r2SCAN run on w-GaN with 18.8% Si and 6.25% compensating vacancies on the cation sublattice, stress-free, one quasi-random Ga36Si9N48 cell (remark: not checked against measurements) finished: longitudinal acoustic velocity along c (open circuit) = 8.32 km s⁻¹
r2SCAN run on wurtzite AlN with Mg on 16.7% of the cation sites and Ti on 16.7% of the cation sites, (0001) film at 0% biaxial strain, one quasi-random Al32Mg8Ti8N48 cell (remark: not checked against measurements) finished: longitudinal acoustic velocity along c (open circuit) = 9.40 km s⁻¹
r²SCAN+rVV10 run on Cd-doped wurtzite ZnO with Cd on 41.7% of cation sites, stress-free, one quasi-random Zn28Cd20O48 cell (remark: not checked against measurements; the gap is narrow, which makes responses unsure) finished: longitudinal acoustic velocity along c (open circuit) = 5.47 km s⁻¹
r2SCAN run on Lu-doped wurtzite AlN with Lu on 25% of cation sites, stress-free, one quasi-random Al36Lu12N48 cell finished: longitudinal acoustic velocity along c (open circuit) = 7.36 km s⁻¹